Calculated properties

Sr₂Mg(OH)₆ (P2₁/c, #14) by r2SCAN meta-GGA -> energy of formation -1.95 eV/atom
BaNiF4 (Cmc21) by r2SCAN+U -> energy of formation -3.27 eV/atom
lanthanum telluride La₈Te (P6̄2m, #189) by r2SCAN meta-GGA -> energy of formation -0.36 eV/atom
lanthanum palladium gold germanide La₂PdAuGe₂ (P6̄m2, #187) by r2SCAN meta-GGA -> energy of formation -0.99 eV/atom
Hf4ZnP (I422) by r2SCAN meta-GGA -> energy of formation -0.67 eV/atom
BaRh3Ge6 (Cmcm) by r2SCAN meta-GGA -> energy of formation -0.47 eV/atom
La₅Y₃ intermetallic (P4/mmm, #123) by r2SCAN meta-GGA -> energy of formation 0.01 eV/atom
ScAl₂ intermetallic (Cmmm, #65) by r2SCAN meta-GGA -> energy of formation -0.46 eV/atom; vs experimental value: ScAl2 (Fd-3m): formation enthalpy = -141.6 kJ/mol, or -0.4892 eV/atom (reaction calorimetry)
Er₄RhIn intermetallic (F4̄3m, #216) by r2SCAN meta-GGA -> energy of formation -0.66 eV/atom
C₁₄H₄₀N₁₂O₁₂Pt₂ (P1̄, #2) by r2SCAN+rVV10 -> energy of formation -0.30 eV/atom
C₁₆H₂₂CuN₄O₁₀ (P1̄, #2) by r2SCAN+rVV10 -> energy of formation -0.51 eV/atom
Ba₂La₂Sb₂O (I4/mmm, #139) by r2SCAN+rVV10 -> energy of formation -1.82 eV/atom